DFT results

Formula & Symmetry & Theory & Remark & Result \\
\hline
Sc$_2$Al & P6$_3$/mmc & DFT (r2SCAN) & - & max. atomic moment 0.31 μ_B; magnetization 0.14 T; Fermi-level spin polarization magnitude 53 %; energy of the lowest non-ferromagnetic order relative to the ferromagnetic state 7.7 meV per magnetic atom \\
VSb$_3$S$_6$ & P2$_1$/m & r²SCAN+rVV10 & the magnetic order is undecided & max. atomic moment 1.72 μ_B; magnetization 0.10 T; energy of the lowest non-ferromagnetic order relative to the ferromagnetic state 0.0 meV per magnetic atom \\
Ca$_9$La$_3$Ni$_3$Ti$_5$TaN$_{18}$ & Fmm2 & DFT (r2SCAN) & the magnetic order is undecided & max. atomic moment 0.58 μ_B; magnetization 0.00 T; Fermi-level spin polarization magnitude 0.00 %; energy of the lowest non-ferromagnetic order relative to the ferromagnetic state -2 meV per magnetic atom \\
FePdSb$_4$ & P2/m & r²SCAN+rVV10 & - & max. atomic moment 1.29 μ_B; magnetization 0.00 T; Fermi-level spin polarization magnitude 0.00 %; energy of the lowest non-ferromagnetic order relative to the ferromagnetic state -17 meV per magnetic atom \\
TiTa$_2$O$_6$ & C2/m & r²SCAN+U & - & max. atomic moment 0.66 μ_B; magnetization 0.00 T \\
BiFeInTe$_4$ & P$\bar{1}$ & r²SCAN+rVV10 & - & max. atomic moment 2.99 μ_B; magnetization 0.00 T; Fermi-level spin polarization magnitude 0.00 %; energy of the lowest non-ferromagnetic order relative to the ferromagnetic state -18 meV per magnetic atom \\
La5V14Al12 & P-4m2 & DFT (r2SCAN) & - & max. atomic moment 1.94 μ_B; magnetization 0.00 T; Fermi-level spin polarization magnitude 0.00 %; energy of the lowest non-ferromagnetic order relative to the ferromagnetic state -25.2 meV per magnetic atom \\
Fe2Se3 & Pmmn & r²SCAN+rVV10 & - & max. atomic moment 3.25 μ_B; magnetization 0.00 T; energy of the lowest non-ferromagnetic order relative to the ferromagnetic state -425.4 meV per magnetic atom \\
Y4FeTaO10 & Pmc21 & r²SCAN+U & - & max. atomic moment 3.48 μ_B; magnetization 0.00 T; Fermi-level spin polarization magnitude 0.00 %; energy of the lowest non-ferromagnetic order relative to the ferromagnetic state -97 meV per magnetic atom \\
ordered CrSn$_{0.5}$Ge$_{0.5}$ & P$\bar{3}$m1 & DFT (r2SCAN) & - & max. atomic moment 3.05 μ_B; magnetization 0.00 T; Fermi-level spin polarization magnitude 0.00 % \\
CuWF$_8$ & P$\bar{1}$ & r²SCAN+rVV10 & - & max. atomic moment 0.76 μ_B; magnetization 0.00 T; energy of the lowest non-ferromagnetic order relative to the ferromagnetic state -8 meV per magnetic atom \\
La2FeVO6 & C2/m & r²SCAN+U & - & max. atomic moment 3.47 μ_B; magnetization 0.29 T; energy of the lowest non-ferromagnetic order relative to the ferromagnetic state -9 meV per magnetic atom \\
Ba2NiZn2P3 & P63/mmc & DFT (r2SCAN) & the magnetic order is undecided & max. atomic moment 0.22 μ_B; magnetization 0.02 T; Fermi-level spin polarization magnitude 63 %; energy of the lowest non-ferromagnetic order relative to the ferromagnetic state 0.0 meV per magnetic atom \\
Rh$_2$VGe & I4/mmm & DFT (r2SCAN) & the magnetic order is undecided & max. atomic moment 1.24 μ_B; magnetization 0.30 T; Fermi-level spin polarization magnitude 58 %; energy of the lowest non-ferromagnetic order relative to the ferromagnetic state 1 meV per magnetic atom \\
Y6CrGe & Pm & DFT (r2SCAN) & - & max. atomic moment 3.80 μ_B; magnetization 0.10 T; Fermi-level spin polarization magnitude 43 %; energy of the lowest non-ferromagnetic order relative to the ferromagnetic state 84 meV per magnetic atom \\
CuTiO$_2$(TeO$_3$) & P2$_1$2$_1$2$_1$ & r²SCAN+rVV10 & - & max. atomic moment 0.63 μ_B; magnetization 0.00 T; energy of the lowest non-ferromagnetic order relative to the ferromagnetic state -26 meV per magnetic atom \\
MgFeHfVO$_6$ & R3 & r²SCAN+U & - & max. atomic moment 3.93 μ_B; magnetization 0.33 T; energy of the lowest non-ferromagnetic order relative to the ferromagnetic state -109.7 meV per magnetic atom \\
CaTa2Ni4 & C2/m & DFT (r2SCAN) & the magnetic order is undecided & max. atomic moment 0.08 μ_B; magnetization 0.01 T; Fermi-level spin polarization magnitude 1 % \\
Mg$_2$CrBi & Cmmm & r²SCAN+rVV10 & - & max. atomic moment 3.19 μ_B; magnetization 0.00 T; Fermi-level spin polarization magnitude 0.00 % \\
ZnNi$_2$ZrO$_5$ & Pc & r²SCAN+U & - & max. atomic moment 1.68 μ_B; magnetization 0.00 T; energy of the lowest non-ferromagnetic order relative to the ferromagnetic state -80 meV per magnetic atom \\
Mn$_3$OsIr$_8$B$_4$ & R3m & DFT (r2SCAN) & the magnetic order is undecided & max. atomic moment 3.82 μ_B; magnetization 0.21 T; Fermi-level spin polarization magnitude 22 %; energy of the lowest non-ferromagnetic order relative to the ferromagnetic state -91 meV per magnetic atom \\
Ti$_2$MnNiSi$_2$ & Pmn2$_1$ & r²SCAN+rVV10 & - & max. atomic moment 2.62 μ_B; magnetization 0.00 T; Fermi-level spin polarization magnitude 0.00 %; energy of the lowest non-ferromagnetic order relative to the ferromagnetic state -107 meV per magnetic atom \\
NaMo$_2$O$_4$ & C2/c & r²SCAN+U & - & max. atomic moment 1.74 μ_B; magnetization 0.00 T; energy of the lowest non-ferromagnetic order relative to the ferromagnetic state -49 meV per magnetic atom \\
Ni2AlZr2N5 & Cm & DFT (r2SCAN) & - & max. atomic moment 1.46 μ_B; magnetization 0.00 T; energy of the lowest non-ferromagnetic order relative to the ferromagnetic state -15 meV per magnetic atom \\